DFT results

Cd<sub>2</sub>BeO<sub>3</sub> (Imm2), (001) plane strained biaxially by -0.8%
functional: MACE-MPA-0+D3(BJ) (machine-learned potential)
remark: without LO-TO splitting
highest phonon wavenumber at q = 0 (without LO–TO splitting): 731 cm-1

PdPtTe<sub>4</sub> (P-3m1)
functional: DFT (PBEsol)
remark: without LO-TO splitting
highest phonon wavenumber at q = 0 (without LO–TO splitting): 188 cm-1

Al<sub>2</sub>Sr<sub>2</sub>O<sub>5</sub> (C2/m)
functional: DFT (PBEsol)
remark: without LO-TO splitting
highest phonon wavenumber at q = 0 (without LO–TO splitting): 733 cm-1

AlLaCl<sub>6</sub> (Fm-3m)
functional: AM05
remark: without LO-TO splitting
highest phonon wavenumber at q = 0 (without LO–TO splitting): 347 cm-1

F (elemental fluorine) (Fmmm), P = 2 GPa
functional: HSE06+D3
remark: without LO-TO splitting
highest phonon wavenumber at q = 0 (without LO–TO splitting): 1104 cm-1

CV<sub>2</sub> (P-3m1), -2.4% strain applied along the [11-20] axis
functional: r2SCAN meta-GGA
remark: without LO-TO splitting
highest phonon wavenumber at q = 0 (without LO–TO splitting): 713 cm-1

Cd<sub>2</sub>PbRb<sub>2</sub>Te<sub>4</sub> (C2/m), same cell size and shape as Rb<sub>2</sub>PbCd<sub>2</sub>Se<sub>4</sub>
functional: PET-MAD-S 1.6 (machine-learned potential)
remark: without LO-TO splitting
highest phonon wavenumber at q = 0 (without LO–TO splitting): 181 cm-1

Cd<sub>2</sub>ZnSe<sub>3</sub> (P3m1), -2% strain applied along the [0001] axis
functional: HSE06 hybrid DFT
remark: without LO-TO splitting
highest phonon wavenumber at q = 0 (without LO–TO splitting): 235 cm-1

RaLi<sub>2</sub>GeSe<sub>4</sub> (I-42m), (001) plane strained biaxially by -0.8%
functional: DFT (PBEsol)
remark: without LO-TO splitting
highest phonon wavenumber at q = 0 (without LO–TO splitting): 309 cm-1

Pd<sub>2</sub>ZrLuSb<sub>2</sub> (P-3m1)
functional: DFT (PBEsol)
remark: without LO-TO splitting
highest phonon wavenumber at q = 0 (without LO–TO splitting): 191 cm-1

Ni<sub>4</sub>PdFe (F-43m)
functional: MACE-MPA-0 (machine-learned potential)
remark: without LO-TO splitting
highest phonon wavenumber at q = 0 (without LO–TO splitting): 392 cm-1

AlAgSiSe<sub>4</sub> (I-4)
functional: PET-OMAD-S (machine-learned potential)
remark: without LO-TO splitting
highest phonon wavenumber at q = 0 (without LO–TO splitting): 416 cm-1

MgAg2SiSe4 (I-42m)
functional: r2SCAN meta-GGA
remark: without LO-TO splitting
highest phonon wavenumber at q = 0 (without LO–TO splitting): 411 cm-1

Cu<sub>5</sub>Pt (P-62m)
functional: EAM (force field)
remark: without LO-TO splitting
highest phonon wavenumber at q = 0 (without LO–TO splitting): 277 cm-1

chalcopyrite copper gallium ditelluride
functional: PET-OMat-S (machine-learned potential)
remark: without LO-TO splitting
highest phonon wavenumber at q = 0 (without LO–TO splitting): 195 cm-1

In4PAs2Sb (I-4)
functional: r2SCAN meta-GGA
remark: without LO-TO splitting
highest phonon wavenumber at q = 0 (without LO–TO splitting): 295 cm-1